| compound | symmetry | case | theory | remark | surface energy per unit area [J m-2] |
|---|---|---|---|---|---|
| NaAuO2 | Cmcm | (100) surface, 5.4 Å film | DFT (LDA) | doubtful: it includes the strain energy of another functional's geometry | 0.38 |
| Pt7Pd2 | P-31m | (0001) surface, 13.5 Å film | DFT-PBEsol | - | 1.77 |
| Nb2CoNi3 | P63/mmc | (10-10) surface, 8.2 Å film | DFT-PBEsol | - | 2.66 |
| LaNiGe | P63/mmc | (11-20) facet, 8.2 Å thick layer | HISS | doubtful: it includes the strain energy of another functional's geometry | 1.39 |
| MgIn2Se4 | I-42m | (101) surface, 10.3 Å film | MACE-MPA-0 (machine-learned potential) | - | 0.38 |
| Sc6GeS5 | C2/m | (010) facet, 16.5 Å thick layer | optB86b-vdW | doubtful: it includes the strain energy of another functional's geometry | 1.27 |
| W5Ir4Ni | P4/mmm | (110) facet, 7.7 Å thick layer | PET-OMat-S (machine-learned potential) | - | 3.15 |
| K2YO6I | Fm-3m | (110) facet, 11.6 Å thick layer | r2SCAN+D3(BJ) | - | 1.49 |
| K4PdAs2 | R-3m | (0001) surface, 9.2 Å film | BLYP | doubtful: it includes the strain energy of another functional's geometry | 0.14 |
| Li2TlCl3 | Immm | (010) facet, 5.1 Å thick layer | vdW-DF-C09 | - | 0.28 |
| Zr4CN3 | P-3m1 | (11-20) facet, 4.8 Å thick layer | DFT-HSE06 | doubtful: it includes the strain energy of another functional's geometry | 2.76 |
| alpha-cristobalite GeO2 | P41212 | (001) surface, 7.2 Å film | DFT-r2SCAN | - | 1.69 |
| RbAuCdS2 | Pcca | (001) facet, 3.5 Å thick layer | PET-MAD-S 1.6 (machine-learned potential) | - | 0.32 |
| SrYSe2F | P4/nmm | (100) surface, 8.1 Å film | mBEEF | doubtful: it includes the strain energy of another functional's geometry | 0.66 |
| BeTl2SiTe4 | I-42m | (100) facet, 12.5 Å thick layer | DFT-r2SCAN | - | 0.19 |
| Ti4NbGe3 | I4/mcm | (101) facet, 6.8 Å thick layer | DFT-r2SCAN | - | 1.87 |